Computed values

amorphous SiO2 with 4.1 OH per nm², etch step (*O)2Si(OH)2 + HF(g) + NH3(g) → (*O)2SiF(OH) + H2O(g) + NH3(g) (HF replacing OH, with NH3 as the proton's relay), at a site where one Si atom starts bonded to O at 1.60, O at 1.63, O at 1.64, O at 1.64 Å, 1.45 nm² cell by ωB97M-V//r2SCAN+rVV10 with a CCSD(T) cluster correction (remark: not checked against measurements; one patch of a glass that a learned potential made; one site of one small amorphous model; the surface is metastable, as it has a lower form) -> energy of the separated products relative to the separated reactants -0.24 eV, reaction energy before product desorption, relative to the separated reactants -1.08 eV, co-desorption energy of the two gaseous products 0.84 eV